{"formula": "gas-phase dissociation Cu(nacnac)(NCMe)⁻ → Cu(NCMe) + nacnac⁻", "case": "NCMe: acetonitrile, nacnac: N,N'-dimethyl-2,4-pentanediiminato", "xc": "ωB97M-V//ωB97X-D3(BJ)", "remark": "not checked against measurements; the ion may have a lower form; the ion is at best metastable; a dipole-bound anion wouldn't show in this basis", "D(0 K) [eV]": 2.10}
{"formula": "a-InGaZnO (In:Ga:Zn = 1:3:6)", "case": "Ga atom (bonded to 4 O at 1.80 to 1.94 Å), quenched structure 6, no defects", "xc": "r2SCAN with semicore states", "remark": "such values missed their lab check; a learned potential made the glass; the sign means little, as η is near 1", "⁷¹Ga quadrupole coupling constant (C_Q) [MHz]": 26.5}
{"formula": "Cl-substituted H/4H-SiC(0001) (one H atop each outermost Si, 9.2 H per nm² replaced)", "case": "0.98 nm² supercell", "xc": "r2SCAN+rVV10", "remark": "a rebuilt layer, which a real surface needn't reach; on the hexagonally stacked one of this polytype's two terraces; this method missed its lab check on level shifts", "valence band maximum of the slab's upper half relative to vacuum [eV]": -6.90, "local LUMO energy in the slab's upper half (vacuum level as zero) [eV]": -4.32}
{"formula": "aqueous conversion of [Cd(C10H12N2O8)(H2O)]²⁻ (distorted pentagonal bipyramidal, singlet, ligand bound by 2 amine N and 4 carboxyl O) to [Cd(C10H12N2O8)]²⁻ (octahedral, singlet, ligand bound by 2 amine N and 4 carboxyl O)", "case": "balanced by liquid water; ligand, in any protonation state: ethylenediaminetetraacetate", "xc": "LC-ωPBE-D3(BJ)/SMD//B3LYP-D4 with no outer waters", "remark": "not checked against measurements", "standard Gibbs energy change (ΔG°, 25 °C) [kJ mol⁻¹]": -4.4}
{"formula": "homogeneous gas-phase protolytic reaction between HfHF3 and H2 producing HfH2F2 and HF", "xc": "CCSD(T)//ωB97X-D3(BJ)", "remark": "the same calculation in ωB97M-V missed its lab check on transition metals' reaction enthalpies", "enthalpy of reaction at 298 K [kJ mol⁻¹]": 220.1}
{"formula": "bare cubic TaN(100), distorted", "case": "surface Ta atom (bonded to 5 N, and to C of the adsorbate; 0.4 Å below the adsorbate-free surface's top heavy atom; one of 2 alike) beside reacted CF3 (split into CF2 (on Ta) and F (on Ta)), coverage 0.65 per nm²", "xc": "r2SCAN ΔSCF on r2SCAN+rVV10 geometries", "remark": "its lab check passed, but had no case like this; the thin slab distorts; the surface is metastable, as it has a lower form; the slab is probably too thin, so it may be 0.4 eV off; other products may be lower", "Ta 4f7/2 chemical shift referenced to the substrate's own Ta 4f7/2 line [eV]": -0.48, "initial-state part of BE(Ta 4f7/2) − BE(substrate Ta 4f7/2) [eV]": -0.61, "final-state contribution to the Ta 4f7/2 core-level shift relative to the substrate peak [eV]": 0.13}
{"formula": "TiSi2", "sg": "No. 63", "case": "unsupported 2.25-nm-thick nanosheet with (010) faces, made, 16 atomic layers thick, terminated on each side by Si 1.99 Å above the next Ti plane before relaxation, current in the [100] direction at 300 K", "xc": "RPBE on rescaled r2SCAN geometries", "remark": "not checked against measurements", "ballistic conductance per unit width for a Fermi level shift of -0.2 eV [G₀/nm]": 13.6, "ballistic conductance per unit width for a Fermi level shift of -0.1 eV [G₀/nm]": 12.4, "ballistic conductance per unit width for a Fermi level shift of +0.1 eV [G₀/nm]": 12.2, "ballistic conductance per unit width for a Fermi level shift of +0.2 eV [G₀/nm]": 11.4}
{"formula": "HfSiO4", "sg": "No. 141", "case": "vanadium incorporated on the Hf sublattice, charge -1, spin 1, about Cs symmetry, nucleus: O with 1 Si at 1.62 Å, 1 Hf at 2.10 Å and 1 V at 2.28 Å, 2.28 Å from the atom with the most spin", "xc": "HSE06", "¹⁷O A_iso [MHz]": 1.48, "anisotropic ¹⁷O hyperfine coupling constant b (A∥ = a + 2b) [MHz]": 0.59, "net unpaired spin inside the atomic Voronoi polyhedron [electrons]": -0.005, "s-projected spin magnetization within the atom's PAW sphere [electrons]": -0.001, "integrated p spin density inside the atomic PAW sphere [electrons]": -0.011}
{"formula": "amorphous gallium-zinc oxide (5:1 Ga:Zn)", "case": "O atom (bonded to 3 Ga and 1 Zn at 1.89 to 2.27 Å), quenched structure 7, no defects", "xc": "r2SCAN with semicore states", "remark": "such values missed their lab check; a learned potential made the glass", "electric quadrupole coupling constant C_Q of the O-17 nucleus [MHz]": 4.28}
{"formula": "polar o-phase (Pca21) HfO2 (100) film with 6 layers of metal ions and vacuum on both sides", "case": "polar axis along c, 1×2 supercell, clean surfaces, 1 Mg substituting for Hf in the second cation layer, 1 O vacancy, both per 51 Å² supercell", "xc": "one-shot HSE06 on r2SCAN+rVV10 orbitals and geometries", "remark": "not checked against measurements", "solution energy of Mg taking up rock-salt MgO and giving off monoclinic HfO2 [eV per Mg]": 0.731}
{"formula": "beta-Si3N4", "case": "Os incorporated on the Si sublattice, charge +1, spin 1/2, about Cs symmetry, nucleus: Si with 4 N at 1.71 to 1.75 Å, 3.06 Å from the atom with the most spin, mean of 2 alike", "xc": "r2SCAN on HSE06 geometries", "net unpaired spin inside the atomic Voronoi polyhedron [electrons]": 0.004}
{"formula": "the gas-phase dissociative ionization e⁻ + SePhCl → SeCl + Ph⁺ + 2 e⁻", "xc": "ωB97M-V//ωB97X-D3(BJ)", "remark": "not checked against measurements", "thermochemical reaction threshold ΔE(0 K) [eV]": 11.17}
{"formula": "a-InGaZnO (In:Ga:Zn = 3:1:1)", "case": "O atom (of those within 4 Å) whose 1s level changes most at an O vacancy holding one H (charge +1)", "xc": "HSE06 on r2SCAN geometries", "remark": "such values missed their lab check; a learned potential made the glass; some sites include a lasting rearrangement of the glass", "¹⁷O C_Q magnitude (mean of 24 sites) [MHz]": 3.47, "min abs(C_Q) of ¹⁷O over 24 sites [MHz]": 1.24, "largest absolute ¹⁷O NQCC (C_Q) of 24 oxygen sites [MHz]": 5.77, "1σ spread in the magnitude of C_Q(¹⁷O) across 24 sites [MHz]": 1.39, "mean abs(C_Q) of ¹⁷O bonded to 2 In and 2 Zn (5 sites) [MHz]": 3.18, "⟨abs(C_Q)⟩ of ¹⁷O over 3 sites bonded to 3 In [MHz]": 4.79}
{"formula": "SiMe3(NMe2) adsorbed on AlN(10-10), with one F on each top Al and one H on each top N", "case": "non-dissociative adsorption, θ = 1.08 nm⁻²", "xc": "r2SCAN+rVV10", "shortest adsorbate-surface H(ads)···F(surf) contact (non-bonded) [angstrom]": 2.44, "largest change in Si–C bond distance upon adsorption [angstrom]": 0.014}
{"formula": "hydroxylated monoclinic HfO2(-111), with 2.3 terminal OH and 2.3 bridging OH per nm²", "case": "Cl atom (bonded to Hf; accepting an H bond from O) of intact adsorbed HfCp2Cl2, coverage 0.76 per nm²", "xc": "HSE06 ΔSCF on r2SCAN+rVV10 geometries", "remark": "its lab check passed, but had no case like this", "Cl 2p3/2 binding energy (referenced to the vacuum level of the adsorbate-free surface, calibrated to one measured line) [eV]": 203.28}
{"formula": "Cu at the Σ3 symmetric tilt GB (coherent twin, plane (112), axis [1-10]) in bcc W", "case": "solute coverage 1.36 atoms/nm²", "xc": "r2SCAN", "remark": "this method missed its lab check", "segregation energy at the most stable site, relative to the most stable site in bulk W (negative = bound) [eV]": -0.45}
{"formula": "gaseous HfH2", "case": "name: hafnium dihydride", "xc": "binary-encounter-Bethe (BEB) theory on G0W0 levels//ωB97X-D3(BJ)", "remark": "not checked against measurements; spin-contaminated", "peak total electron-impact ionisation cross-section [Å²]": 7.50, "incident electron energy at maximum ionization cross section [eV]": 50}
{"formula": "cubic Sc2O3", "sg": "No. 206", "case": "F incorporated on the O sublattice adjacent to an O-site vacancy, in the most stable geometry along its diffusion pathway", "xc": "r2SCAN", "remark": "the pair may not be bound; a rival form or path lies close; not checked against measurements", "lowest principal value of the force dipole tensor at defect charge q = +3, Fermi level at the top of the valence band (positive when it dilates the crystal) [eV]": 2.5, "middle of the three eigenvalues of the elastic dipole P, charge state q = +3, Fermi level pinned at the VBM, P > 0 for expansion [eV]": 6.4, "largest principal value of the elastic dipole tensor in charge state +3 with the Fermi level at the VBM (positive for lattice expansion) [eV]": 8.8}
{"formula": "a shorted capacitor of polar (Pca21) Hf0.5Zr0.5O2 (001) between Cr(110) electrodes", "case": "8 cation planes thick, ordered alloy, bcc Cr strained to fit the film, abrupt single-domain model, polarization counted from cubic fluorite, polarized from bottom to top, with one O moved from the film's outermost layer into the electrode at the bottom interface, one per 79 Å², neutral cell, planes counted from the interface that the polarization points away from", "xc": "r2SCAN+rVV10", "remark": "not checked against measurements; the electrode is strained by up to 5.4%", "local density of states at the Fermi energy in cation plane 1 [per eV per cation]": 0.10, "local density of states at the Fermi energy in cation plane 2 [per eV per cation]": 0.0069, "local density of states at the Fermi energy in cation plane 3 [per eV per cation]": 0.00034, "local density of states at the Fermi energy in cation plane 4 [per eV per cation]": 2.7e-05, "local density of states at the Fermi energy in cation plane 5 [per eV per cation]": 4.9e-05, "local density of states at the Fermi energy in cation plane 6 [per eV per cation]": 0.00064}
{"formula": "the reaction (CH3)2NNH2* → N(CH3)2* + NH2* on Ru(0001) precovered with 5.9 Cl per nm²", "case": "1.02 nm² cell", "xc": "rev-vdW-DF2", "stretched N–N distance of the dissociating bond in the transition state [angstrom]": 2.04, "magnitude of the imaginary frequency at the transition state in the rigid-slab approximation [1/cm]": 254, "transition-state net Bader charge of the adsorbate [e]": -0.08, "E_ZPE(TS) − E_ZPE(IS) [eV]": -0.08}
{"formula": "TiN(111), with a full layer of O in the places of the next N, and H on one O in three", "case": "band of the bend of OH bonded to three Ti (2 modes per cell) at the reacting site before the step O-H* + SiMe3(NMe2) → O-SiMe3* + HNMe2, 0.9 nm² cell", "xc": "PBEsol", "remark": "such values missed their lab check in r2SCAN+rVV10; an idealized termination", "harmonic vibrational frequency (intensity-weighted average) [1/cm]": 603}
{"formula": "single V atom on freestanding 1H-MoSe2 monolayer with two adjacent Se column vacancies (four Se atoms missing)", "case": "transition state for permeation through the layer", "xc": "r2SCAN+rVV10", "vertical distance from the sheet midplane [angstrom]": 1.66, "Bader charge on the V atom [e]": 0.95, "local magnetic moment on the V atom from Hirshfeld partitioning [Bohr magnetons]": 1.72, "total spin magnetic moment [Bohr magnetons]": 1, "nearest-neighbor V–Mo distance [angstrom]": 2.41, "nearest-neighbor V–Se distance [angstrom]": 2.55}
{"formula": "aqueous conversion of H3PO4 + In(OH)2(OInF2(H2O))(H2O) into P(O)(OH)2(OInF2(H2O)) + In(OH)3(H2O)", "case": "undissociated species, c = 1 mol/L, pure H2O as implicit solvent only", "xc": "PBE0-D3(BJ)/SMD//B3LYP-D4", "remark": "checked against only a few measurements", "ΔG_rxn at 25 °C [kJ mol⁻¹]": 7.0}
{"formula": "Ta", "sg": "P42/mnm", "case": "C migration by the interstitial mechanism, in the slowest direction, nearly isotropic", "xc": "RPBE + harmonic transition-state theory on rescaled r2SCAN geometries and vibrations", "remark": "the same calculation in r2SCAN missed its lab check on diffusivities", "base-10 logarithm of the diffusivity D (m²/s) at 100 °C": -18.8, "base-10 logarithm of the diffusivity D (m²/s) at 400 °C": -13.0, "base-10 logarithm of the diffusivity D (m²/s) at 800 °C": -10.5, "activation energy for diffusion from the Arrhenius slope at 400 °C [eV]": 0.92, "log10 D0 (D0 in m²/s, T = 400 °C)": -6.1}